First-principles data

Task: estimate the HSE06 ΔSCF result for an N atom (bonded to 2 Si at 1.67 to 1.74 Å and 1 Ga at 1.97 Å; 2.7 Å from the defect's centre; 1.2 Å into the amorphous Si3N4 from the interface at the Ga face (0001) of GaN) at an N vacancy (charge +1; 3.4 Å into the amorphous Si3N4 from the interface at the Ga face (0001) of GaN) in a stack of Si<sub>3</sub>N<sub>4</sub> on polar-face GaN (remark: atoms' shifts narrowly missed their lab check; one small model of the interface).
Answer: N 1s binding energy shift with respect to the same atom without the defect 0.97 eV

Q: What does PBEsol ΔSCF on r2SCAN+rVV10 geometries give for an N atom (in C9H17N2Zr; bonded to 2 C and Zr) of the adsorbed product of the step O-H* + ZrCp(NMe2)3 → O-Zr(C5H5)(NMe2)2* + HNMe2 on hydroxylated β-Ga<sub>2</sub>O<sub>3</sub>(010) at a terminal OH coverage of 5.8 nm⁻² and a bridging OH coverage of 5.8 nm⁻² (adsorbed at a surface density of 0.73 × 10¹⁴ per cm²) (remark: not checked against measurements; the product may have lower forms)?
A: The ΔE<sub>B</sub>(N 1s) referenced to the mean of 3 N atoms bonded to 2 C and Zr in gas-phase CpZr(NMe2)3 is -0.36 eV.

Task: estimate the r2SCAN ΔSCF on r2SCAN+rVV10 geometries result for an N atom (in C8H17Cu2N2; bonded to 2 C and Cu; one of 2 alike) of the adsorbed product of the step O-H* + [Cu(iPr-amd)]2 → O-Cu2(iPr-amd)* + HiPr-amd (iPr-amd = N,N'-diisopropylacetamidinato) on hydroxylated α-Al<sub>2</sub>O<sub>3</sub>(0001) surface with 15.3 bridging OH groups per nm² (adsorbed at a surface density of 0.73 × 10¹⁴ per cm²) (remark: not checked against measurements; the product may have lower forms).
Answer: core-level N 1s binding-energy shift (relative to N bonded to 2 C and Cu in gaseous [Cu(iPr-amd)]2) -0.54 eV, initial-state part of the N 1s shift (relative to N bonded to 2 C and Cu in gaseous [Cu(iPr-amd)]2) 0.06 eV and final-state (screening) part of the N 1s shift (relative to N bonded to 2 C and Cu in gaseous [Cu(iPr-amd)]2) -0.60 eV

Task: estimate the r2SCAN ΔSCF on HSE06 geometries result for an N atom (bonded to 1 N at 1.51 Å and 2 Si at 1.80 to 1.90 Å; 3.1 Å from the defect's centre; 2.2 Å into the amorphous Si3N4 from the interface at the N face (000-1) of Al0.25Ga0.75N) at an N dangling bond (backed by two Ga and one Al) (charge +1; 0.6 Å into the Al0.25Ga0.75N from the interface at the N face (000-1) of Al0.25Ga0.75N) in a stack of Si3N4 on the polar faces of Al0.25Ga0.75N (remark: atoms' shifts narrowly missed their lab check; one small model of the interface; the defect has rebonded away from its first site; includes this model's interface dipole).
Answer: ΔE<sub>B</sub>(N 1s) with respect to the mean E<sub>B</sub> inside the Al<sub>0.25</sub>Ga<sub>0.75</sub>N without the defect 2.12 eV